amorphous phase of InGaZnO4 (270 K/ps quench), Zn atom (bonded to 4 O; 3.58 Å from the defect) at interstitial H (charge -1; as H on metal; nearest metals Zn at 1.6 Å, In at 2.1 Å, Ga at 2.3 Å, Ga at 2.9 Å and Ga at 3.0 Å) by r²SCAN (remark: such values missed their lab check; a learned potential made the glass; usually not the lowest form at this charge) → ⁶⁷Zn NQCC (C_Q) 19.2 MHz, electric-field-gradient (EFG) asymmetry η 0.62